Calculated properties

| Compound | Theory | Remark | Electron barrier [eV] | Hole barrier [eV] |
|---|---|---|---|---|
| AlN(10$\bar{1}$0)–V$_{3}$Ge interface | r²SCAN with HSE06 band edges | this method failed its lab check | 2.24 | 3.37 |
| ML WS$_{2}$ on a V(110) electrode | r²SCAN+rVV10 with HSE06 band edges | this method failed a lab check: a barrier's change between two contacts, against spectra | 0.851 | 1.216 |